Compound; Symmetry; Functional; Long-wave birefringence by independent particles; Long-wave refractive index by independent particles
BaCaSi; P4/nmm; r2SCAN with independent particles and r2SCAN's gap, at long wavelengths; 0.237; 4.05